DFT results

We ran DFT-PBE on Na2TaNbO6 [R3] and found that its mean electron mass is 0.77 m_e.
We ran PBE+D3 on MgCdSi2As4 [I-4] and found that its mean electron mass is 0.10 m_e.
We ran DFT-PBEsol on Sc2YLaO6 [Cm] and found that its mean electron mass is 1.40 m_e.
We ran PBE+D3(BJ) on a 2D slab of ZrHf3N4Cl4 [Cm] (N = 2 layers) and found that its mean electron mass is 0.63 m_e.
When NbTa3Li4O12 [R3] is calculated with DFT-PBE (remark: doubtful), the mean electron mass is 1.26 m_e.
When Al3InZnMgO8 [Cm] is calculated with DFT-PBE, the mean electron mass is 0.31 m_e.
When a sheet of 1T-HfSe2 [P-3m1] (2 layers) is calculated with DFT-PBEsol, the mean electron mass is 0.31 m_e.
When ordered Mg0.5Hg0.5S [R3m] is calculated with revPBE, the mean electron mass is 0.12 m_e.
We ran DFT-PBEsol on Cu3AgO2 [Cmce] and found that its mean electron mass is 0.89 m_e.
When InSbSe3 [R3m] is calculated with r2SCAN+D4, the mean electron mass is 0.18 m_e.
When a 2D slab of ZrHf2S4Te2 [C2/m] (1L nanosheet) is calculated with PBE+D3(BJ), the mean electron mass is 0.38 m_e.
When a 2D slab of beta-CdH2O2 (N = 4 layers) is calculated with r2SCAN+rVV10, the mean electron mass is 0.31 m_e.
We ran DFT (LDA) on Al3P2As [Imm2] (remark: doubtful) and found that its mean electron mass is 0.31 m_e.
When HfSSe [C2/m] is calculated with rev-vdW-DF2 (remark: doubtful), the mean electron mass is 0.47 m_e.
We ran DFT-PBEsol on SnMg4GeO4Se4 [Cm] and found that its mean electron mass is 0.28 m_e.
When Ti2Br3Cl5 [P1] is calculated with PBE+D3(BJ) (remark: doubtful), the mean electron mass is 3.41 m_e.
When a 2D slab of PbS is calculated with DFT-PBE, the mean electron mass is 8.03 m_e.
We ran PBE+D3 on Cs3RbCl2Br2 [I4/mmm] and found that its mean electron mass is 0.41 m_e.
We ran GLLB-SC on PbSnS2 [P21/m] (remark: doubtful: the cells may differ in a second way, such as a distortion that only some of them made, so their differences needn't come from the stated change) and found that its mean electron mass is 0.24 m_e.
When AlScO3 [R3c] is calculated with DFT-r2SCAN (remark: doubtful), the mean electron mass is 2.71 m_e.
When a sheet of Bi3SbSe3Te3 is calculated with DFT-PBEsol, the mean electron mass is 0.10 m_e.
We ran rev-vdW-DF2 on Ge2Bi3SbTe8 [Pm] and found that its mean electron mass is 0.12 m_e.
We ran DFT-PBEsol on Li4C2P3N [Amm2] (remark: doubtful) and found that its mean electron mass is 0.14 m_e.
We ran DFT (LDA) on a sheet of Hg3B2O6 [R-3c] (2 layers) and found that its mean electron mass is 0.64 m_e.
We ran rVV10 on Pb5Sn2GeTe2Se6 [Cm] (remark: doubtful) and found that its mean electron mass is 0.18 m_e.
When ordered GeSe0.75S0.25 [Pm] is calculated with rev-vdW-DF2, the mean electron mass is 0.24 m_e.
We ran DFT-PBE on SnZn4SiGe2N8 [P1] and found that its mean electron mass is 0.17 m_e.
When PtSn2Se6 [R-3] is calculated with PBE+D3(BJ) (remark: doubtful: the gap is so narrow that the bands may be inverted), the mean electron mass is 0.44 m_e.
When Al2ScYO6 [R3] is calculated with DFT (LDA), the mean electron mass is 0.77 m_e.
When a sheet of In2TeSe [Pmn21] (2 layers) is calculated with r2SCAN+D3(BJ), the mean electron mass is 0.17 m_e.
When a 2D slab of ZrHfS2Se2 [P2/m] (N = 2 layers) is calculated with DFT (LDA), the mean electron mass is 0.36 m_e.
When TiSiN2O [Cc] is calculated with DFT-PBEsol (remark: doubtful), the mean electron mass is 4.53 m_e.